At the r2SCAN level, orthorhombic NbRuB<sub>3</sub> (niobium ruthenium boride) [Cmcm] shows an unscreened plasma frequency of 3.84 eV, a r.m.s. Fermi speed of 3.91 ×10⁵ m/s, a product of resistivity and mean free path of 14.6 ×10⁻¹⁶ Ω m², a plasma frequency along the direction where it is lowest of 2.69 eV, a maximum plasma frequency of 5.07 eV and a figure of merit ρλ along the optimal transport axis of 8.66 ×10⁻¹⁶ Ω m². At the r2SCAN+rVV10 level, PdBiSb [P4/nmm] shows an unscreened plasma frequency of 4.73 eV, a r.m.s. Fermi speed of 8.20 ×10⁵ m/s, a product of resistivity and mean free path of 19.4 ×10⁻¹⁶ Ω m², a plasma frequency along the direction where it is lowest of 4.10 eV, a maximum plasma frequency of 5.01 eV and a figure of merit ρλ along the optimal transport axis of 17.7 ×10⁻¹⁶ Ω m².